r2SCAN predicts that Ba2In2O5 (Ima2) has an αV/3 at 300 K of 9.8 ppm/°C, a mean CLTE, 300 K to 1000 K of 10.9 ppm/°C, a mean linear CTE at 300 K (full QHA) of 10.3 ppm/°C, an average Gruneisen parameter at 300 K of 1.42, a thermal pressure coefficient at 300 K of 3.0 MPa/K and a relative volume increase due to zero-point motion of 0.63 % of volume.
r2SCAN predicts that CaCuO2 (No. 123) has an αV/3 at 300 K of 13.6 ppm/°C, a mean linear CTE at 300 K (full QHA) of 14.8 ppm/°C, an average Gruneisen parameter at 300 K of 1.69, a thermal pressure coefficient at 300 K of 5.0 MPa/K, a relative volume increase due to zero-point motion of 0.94 % of volume and a volume V at T = 300 K of 11.83 A^3/atom.